DFT results

Ba<sub>3</sub>AuSi<sub>2</sub> [P2<sub>1</sub>/c] was studied in r²SCAN, where its D(E<sub>F</sub>) with spin-orbit interaction equals 0.50 per eV per atom.
La<sub>4</sub>RhPTe<sub>2</sub> [P2/m] was studied in r2SCAN+rVV10, where its D(E<sub>F</sub>) with spin-orbit interaction equals 0.81 per eV per atom.
TiRh3Al2 [P4/mmm] was studied in r²SCAN, where its minimum rhodium–aluminum bond distance d<sub>min</sub> equals 2.60 Å and its minimum titanium–rhodium bond distance d<sub>min</sub> equals 2.63 Å.
Within r²SCAN, Y<sub>2</sub>MnRu<sub>3</sub> [P6<sub>3</sub>/mmc] is found to have a plasma frequency of 3.41 eV, a square root of the mean-square Fermi velocity of 3.27 ×10⁵ m/s, a ρλ of 15.8 ×10⁻¹⁶ Ω m², a lowest Drude plasma frequency of 2.10 eV, a largest principal value of ω<sub>p</sub> of 3.91 eV and a ρλ along the most favorable axis of 12.6 ×10⁻¹⁶ Ω m².